Compound	Space group	Case	Theory	Remark	Result
VNbO4	No. 35	-	r²SCAN+SOC	-	near-Fermi-level density of states (DOS, window half-width ≈ 0.2 eV) 0.401 states/eV per atom; largest single-site spin moment (m_max) 1.623 μ_B; max. abs. orbital moment on a single atom 0.038 μ_B
LiCrSe2	-	(11-20) surface slab, film thickness ~7 Å, {110}-oriented with respect to the parent cubic axes, K in place of the outermost Li	WC	-	near-Fermi-level density of states (DOS, window half-width ≈ 0.2 eV) 0.355 states/eV per atom; spin polarization around the Fermi energy 100 %; largest single-site spin moment (m_max) 3.152 μ_B
Mg6PtGa2	No. 189	(10-10) face, d_slab = 6.7 Å	HSE	doubtful	near-Fermi-level density of states (DOS, window half-width ≈ 0.2 eV) 0.502 states/eV per atom
Ni2Sn3	No. 194	-	GGA-PBEsol	-	near-Fermi-level density of states (DOS, window half-width ≈ 0.2 eV) 0.340 states/eV per atom; Voigt–Reuss–Hill shear modulus 52.40 GPa; polycrystalline Young's modulus (Hill) 135.5 GPa; elastic tensor component C11 169.0 GPa; elastic tensor component C12 87.64 GPa; elastic tensor component C13 71.09 GPa